Simulation summary

| formula | symmetry | system | theory | remark | result |
|---|---|---|---|---|---|
| cubic Y2O3 | Ia-3, #206 | substitutional Al on the Y site, Wyckoff position 8a (0, 0, 0) | DFT-HSE06 | - | (3+/2+) CTL above the VBM 0.34 eV; (3+/2+) CTL below the CBM 5.31 eV; (2+/0) CTL above the VBM 0.88 eV; (2+/0) CTL below the CBM 4.77 eV |
| Ca2CuZn2P3 | P63/mmc | Cu vacancy, in the growth that favours it most | r2SCAN with HSE06 band edges | - | defect formation energy at mid-gap -0.18 eV |
| CuNiSbS3 | P2_12_12_1, #19 | substitutional F on the S site, Wyckoff position 4a (0.21, 0.13, 0.91) | r2SCAN with HSE06 band edges | - | (+/0) CTL above the VBM 0.73 eV; (+/0) CTL below the CBM 0.69 eV; (0/-) CTL above the VBM 1.19 eV; (0/-) CTL below the CBM 0.23 eV |
| GeSiS4 | I-4 | S vacancy, in the growth that favours it most | r2SCAN with HSE06 band edges | - | energy of formation for net charge +2 with the electron chemical potential at the VBM -0.66 eV; energy of formation for net charge +1 with the electron chemical potential at the VBM 0.84 eV; energy of formation for net charge 0 with the electron chemical potential at the VBM 1.40 eV; energy of formation for net charge -1 with the electron chemical potential at the VBM 4.18 eV; energy of formation for net charge -2 with the electron chemical potential at the VBM 7.34 eV |
| Ca2MnVO6(010) slab | P2_1/m, #11 | top layer Ca2O2, then 2 O, from the bulk band edges | r2SCAN+U | - | CBM depth below vacuum 2.04 eV |
| Hf3Ge2 | P4/mbm, #127 | neutral Ge vacancy, Ge-rich chemical potentials | DFT-r2SCAN | - | E_f (unrelaxed) 3.51 eV |
| La2Sb | I4/mmm | (110) surface, ending in half a plane of La over LaSb | r2SCAN+rVV10 | - | surface formation energy 0.97 J/m² |
| Ag3CuIn4Te8(101) slab | P-4, #81 | top layer 2 Te, then 2 In, from the bulk band edges | DFT-HSE06 | - | IP 5.41 eV |
| beta-NaBH4 | P4_2/nmc, #137 | substitutional Si on the B site | r2SCAN with HSE06 band edges | - | number of unpaired spins in charge state +1 0.00; number of unpaired spins in charge state 0 1; number of unpaired spins in charge state -1 0.00 |
| PbTi2O6 | C2/m | interstitial Pb | DFT-HSE06 | further charges may be stable | (4+/3+) CTL above the VBM 2.07 eV; (4+/3+) CTL below the CBM 0.15 eV; (3+/2+) CTL above the VBM 2.14 eV; (3+/2+) CTL below the CBM 0.09 eV; (2+/+) CTL above the VBM 2.19 eV; (2+/+) CTL below the CBM 0.04 eV |
| Ba3Sc2O6(103) slab | I4/mmm, #139 | top layer Ba, then 2 O, from the bulk band edges | DFT-HSE06 | - | CBM depth below vacuum 0.48 eV |
| SrMg2N2 | P-3m1, #164 | substitutional Li on the Mg site, defect formation energy minimized over growth conditions | r2SCAN with HSE06 band edges | further charges may be stable | energy of formation for net charge 0 with the electron chemical potential at the VBM 1.50 eV; energy of formation for net charge -1 with the electron chemical potential at the VBM 1.99 eV |